DFT results

(11-20)-oriented Al<sub>2</sub>In<sub>3</sub>N<sub>2</sub>P<sub>3</sub> surface [R3m], 3.8 Å slab | HSE12 | CBM depth below vacuum 3.30 eV
Zr<sub>8</sub>CO<sub>3</sub> [C2/m], neutral oxygen vacancy (V<sub>O</sub>) (site 1 of 2), 36 atoms per supercell, pure elements as reference | MACE-MPA-0 (machine-learned potential) | formation energy 5.42 eV
Pd<sub>6</sub>Ca<sub>2</sub>Sb<sub>3</sub> [P31m] | r2SCAN+SOC | mean density of states in a window of roughly ±0.4 eV centred on E<sub>F</sub> 0.352 states/eV per atom
(100)-oriented Mo<sub>3</sub>Hf<sub>2</sub>Si<sub>4</sub> surface [P2<sub>1</sub>/c], 12.5 Å slab | WC | work function φ 4.87 eV
(110)-oriented In<sub>4</sub>AgRh<sub>5</sub> surface [P4/mmm], 9.0 Å slab | PBEsol | surface formation energy 1.47 J/m2
PbSnZn<sub>4</sub>Te<sub>8</sub> [Amm2] | BEEF-vdW | calculated band-gap energy 0.00 eV
In4GaTe3Se2 [R-3m], (11-20) surface, 8.4 Å film | r2SCAN+SOC | calculated band-gap energy 0.00 eV
CuAgSr<sub>6</sub> [P-31c], substitutional platinum impurity at the silver site (Pt<sub>Ag</sub>), 1 out of 4 | PET-OMAD-S (machine-learned potential) | substitution energy -1.67 eV